| formula | case | functional | remark | result |
|---|---|---|---|---|
| hydrolytic cleavage of the Si-C bond in aqueous SiF$_{3}$-CH$_{3}$ (a cluster representing a low-k OSG dielectric) | associative pathway in pure water, 6 extra explicit H2O | ωB97M-V/SMD//B3LYP-D4 | this method missed its lab check; in ωB97M-V/SMD it lies below a neighboring minimum, so is no barrier from that side | ΔG‡ of TS2 (2 H transfers) measured from the separated reactants at 25 °C 31.2 kJ mol⁻¹ |
| aqueous Ge-O scission with H$_{3}$PO$_{4}$ as the etching species (Ge(OH)$_{3}$-OGe(OH)$_{3}$ cluster for GeO$_{2}$) | with 1 more explicit water and 1 M etchant, adduct-forming associative path | ωB97M-V/SMD//B3LYP-D4 | this method missed its lab check; in ωB97M-V/SMD it lies below a neighboring minimum, so is no barrier from that side | TS2 free energy referenced to the free reactants (H-transfer step, T = 25 °C) 11.6 kJ mol⁻¹; Gibbs free energy change at 25 °C on going from the separated reactants to transition state 4 (breaking of the Ge-O bond) 22.0 kJ mol⁻¹ |
| wet-chemical oxidation of the Si-H bond of edge Si(OH)-H on an H-capped Si₁₀ cluster approximating a Si(100) surface, by H$_{2}$O$_{2}$ with added NH$_{3}$, in water | 3 extra waters included explicitly, relative to the preassociated etchant at 1 M, multistep oxidation path | ωB97M-V/SMD//B3LYP-D4 | this method missed its lab check; probably too high, as this functional overestimates saddles with a long O-O bond | relative Gibbs energy of TS2 at 25 °C (forming H-O, breaking Si-H and O-O, transferring H, separated reactants = 0) 82.2 kJ mol⁻¹ |
| aqueous cleavage of the Si-Sb bond of Si(OH)3-SbH2 (a cluster model of antimony-doped silicon) by F⁻ | extra explicit waters: 3, etchant: 1 M, mechanism: associative | LC-ωPBE-D3(BJ)/SMD//B3LYP-D4 | this method missed its lab check; no saddle was found, so a constrained structure stands in for it | Gibbs energy at 25 °C of the second transition state, where the silicon–antimony bond breaks, referenced to infinitely separated reactants 32.6 kJ mol⁻¹ |